formula & symmetry & theory & E_mix (ref. TiNi2 and ZrNi2, both I4/mmm) [meV atom⁻¹] \\
\hline
ZrTiNi4 & No. 65 & RPA@r2SCAN & 15.27 \\